Computed values

Compound; Symmetry; System; Functional; Remark; Result
bare InAs(110); -; etch step Br2(g) → Br (on 1 As) + Br (on 1 In) (Br2 breaking its Br-Br bond), 1.57 nm² cell; rev-vdW-DF2//r²SCAN+rVV10; "not checked against measurements; a barrierless path may exist; the saddle may be that of another motion"; "activation energy Ea with respect to the adsorbed reactant state 0.03 eV; saddle-point energy relative to the separated-reactant asymptote -0.92 eV; activation energy of the reverse reaction 1.39 eV"
fluorinated monoclinic ZrO2(-111) surface at a F coverage of 18.0 nm⁻²; -; "reaction Zr(OH)2* + F* + H2O(g) → Zr(OH)3* + HF(g) at a top Zr atom (originally bonded to 6 F; already out on the surface, 6.4 Å from its lattice site), rebuilt surface structure, A_cell = 1.33 nm²"; r²SCAN+rVV10; "not checked against measurements; a state may be metastable; includes a rearrangement of the surface; the surface has many rebuilt forms, and lower ones may exist; the surface is metastable, as it has a lower form"; reaction energy of the ligand's uptake 0.32 eV
H-covered diamond(111) with one H per top C site; -; ordered monolayer of the alkyne C10H18 (C-H* + R-C≡CH → C-CH=CHR*, R = octyl), coverage 5.21 molecules nm⁻², 2 per surface cell; optB88-vdW on rev-vdW-DF2 geometries; "this kind of calculation missed its lab check; such changes were mostly too negative"; work function change upon coating (vacuum level shift, no band bending) -0.38 eV
reaction Ru(CO)4* → Ru(CO)3* + CO* on Al-terminated RuAl(100) precovered with 1.9 CH3CH(CH2)CH3 per nm²; -; slab area 1.07 × 10⁻¹⁴ cm² per cell; r²SCAN+rVV10//rev-vdW-DF2; "the same calculation in rev-vdW-DF2 missed its lab check on clean surfaces' barriers; the top lies below the separated reactants or products"; "ETS relative to the gas-phase reactant -3.30 eV; transition-state energy relative to that on the clean surface, both referenced to the gas phase -0.16 eV"
tetragonal ordered AlSb0.5As0.5; P-4m2; Ir atom occupying an Al lattice site, ordered alloy; DD-RSH-CAM; -; "nearest-neighbour Ir–As distance, charge state +1 2.40 angstrom; off-center displacement of Ir (charge state +1) 0.21 angstrom; nearest-neighbour Ir–As distance, charge state 0 2.40 angstrom; off-center displacement of Ir (charge state 0) 0.32 angstrom; nearest-neighbour Ir–As distance, charge state -1 2.42 angstrom; off-center displacement of Ir (charge state -1) 0.27 angstrom"
W-doped Mo(110)/bilayer graphene coincidence interface; -; energetically preferred site, 1.12 nm² of interface per solute atom, supercell of 16:22 surface unit cells, rotated 6.2°, graphene strain -0.1% and -2.6%; r²SCAN+rVV10; an idealized interface, with no sites tried inside the graphene; "nearest Mo neighbour distance from the W solute 2.66 angstrom; Bader charge of the W solute -0.12 e; Hirshfeld magnetic moment of the tungsten solute 0.00 Bohr magnetons; V_Vor(W solute) 15.5 Å3"
germanium at the coincidence-lattice interface of rhodium (111) with the nitrogen-terminated (111) face of TiN; -; interfacial solute density of one atom per 1.00 nm², 16:13 surface cells in coincidence at 13.9°, TiN side strained by -0.4% and -0.4%; r²SCAN; "not checked against measurements; an idealized interface, with no sites tried inside the TiN"; energy change on moving the solute from a substitutional site in bulk Rh to the most stable segregation site -0.23 eV
initially bare Cu(111), then modified (added F: 4.6 per nm²); -; recoil ejection of Cu from the surface, kick along the outward normal to the Cu atom, which has 9 Cu-Cu and 1 Cu-F bonds to the surface and lies 1.45 Å below the highest atom, 0.66 nm² cell at 0 K; RPBE on r²SCAN geometries; the same calculation in r2SCAN missed its lab check on differences between elements' cohesive energies; rigid dissociation energy for loss of neutral Cu (no atoms relaxed) 3.28 eV
β-Si3N4(10-10) with 4.5 NH2 and 4.5 NH per nm², after replacing 0.8 NH2 per nm² by Cl; -; 1.32 nm² cell; r²SCAN+rVV10; -; "average Bader charge on added Cl atoms coordinated to 1 Si -0.82 e; mean length of the Cl-Si bonds formed by added Cl with Si coordination number 1 2.113 angstrom"
OH-terminated m-HfO2(-111) (terminal OH: 2.3 nm⁻², bridging OH: 2.3 nm⁻²); -; "surface Hf atom (bonded to 6 O, and to S of the adsorbate; 1.6 Å below the adsorbate-free surface's top heavy atom) beside intact adsorbed COS, θ = 0.76 nm⁻²"; r²SCAN ΔSCF on r²SCAN+rVV10 geometries; "its lab check passed, but had no case like this; its calibration, in a metal, may not carry over; at best metastable, as a reacted form is lower; less sure for a transition metal in a compound"; Hf 4f7/2 BE (vs. E_vac of the adsorbate-free surface, one-point calibration to experiment) 21.49 eV
bare Al(111); -; ordered monolayer of the carboxylic acid C12H24O2 (R-COOH → RCOO* + ½ H2, R = undecyl), 4.84 molecules per nm², 1 per cell; optB88-vdW on rev-vdW-DF2 geometries; "not checked against measurements; a thicker slab binds a little more weakly"; per-molecule reaction energy ΔEr (from the uncoated surface and gaseous reactant, ΔEr < 0 favorable) -3.12 eV
N2O adsorbed on Si(111)-(1×1)-Cl with monolayer Cl termination of the top Si atoms; -; adsorbed without dissociation, 0.87/nm²; r²SCAN+rVV10; -; "E_def(surface) 0.00 eV; deformation energy of the adsorbate 0.00 eV; interaction energy of the deformed adsorbate and surface -0.15 eV; non-local van der Waals contribution to the adsorption energy -0.10 eV; ΔE_ZPE on adsorption 0.01 eV; highest-frequency harmonic mode of the adsorbate 2337 cm⁻¹"
O vacancy near the interface of SiO2 on polar 4H-SiC surfaces; -; 2.6 Å into the amorphous SiO2 from interface 2, the C face, (000-1), of 4H-SiC against SiO2, total charge 0, reaction: Si-Si + H2 → Si-H + H-Si; r²SCAN+rVV10 + transition-state theory with a kT/h prefactor; "one path at one site in one model; not checked against measurements"; "log10 of the zero-point-energy-corrected forward reaction frequency in Hz (s⁻¹) at 125 °C -13.4; log10 of the zero-point-energy-corrected forward reaction frequency in Hz (s⁻¹) at 400 °C -2.4; log10(k_rev/s⁻¹) with zero-point energy correction at 125 °C -27.1; log10(k_rev/s⁻¹) with zero-point energy correction at 400 °C -10.5"
amorphous multicomponent oxide with In, Ga and Zn cations in a mole ratio of 10:1:1; -; O atom (bonded to 3 In at 2.06 to 2.12 Å) (the lower in coupling of 2 such), pristine structure from quench run 6; HSE06 on r²SCAN geometries; "such values missed their lab check; a learned potential made the glass"; ¹⁷O C_Q 4.73 MHz
elementary step SiH3Cl* → SiH3* + Cl* on NiSi(111) (Ni/Si termination) precovered with 6.9 Cl nm⁻²; -; slab area 1.16 × 10⁻¹⁴ cm² per cell; harmonic transition-state theory on RPBE//rev-vdW-DF2; "the layer rearranges into a higher form than its reference, and a lower one may exist; the surface itself rearranges; DFT didn't follow the whole path"; log10 of the reverse rate coefficient in s⁻¹ per surface site at 300 °C, for unit coverages of the reacting species -2.7
4H-SiC; P63mc; Ge on Si's site next to P on Si's site, 4H polytype, charge +1, on the Si site with 4 C at 1.89 to 1.90 Å and the Si site with 4 C at 1.88 to 1.89 Å, atom: C with 1 P at 1.81 Å, 2 Si at 1.91 Å and 1 Ge at 1.99 Å, 1.8 Å from the defect; HSE06 ΔSCF on r²SCAN geometries; such values missed their lab check; "C 1s binding energy shift with respect to the corresponding site in the pristine bulk 1.17 eV; C 1s core-level binding energy shift relative to the average over C sites in the perfect crystal 1.20 eV"